Simulation summary

With PBEsol, we obtain for an individual Zn atom on the (110) surface of Cu (remark: the same calculation in r2SCAN+rVV10 missed its lab check on barriers) a minimum activation energy for surface diffusion by hopping of 0.260 eV, an activation energy for adatom hopping in the second easiest direction of 0.787 eV and an energy barrier for the exchange mechanism with a surface atom of 0.318 eV.